Computed values

Mg2Ag7In2 [Imm2]
functional: r2SCAN
width of hyperbolic range: 0.00 eV
mean interband ε2 from 800 to 2500 nm: 48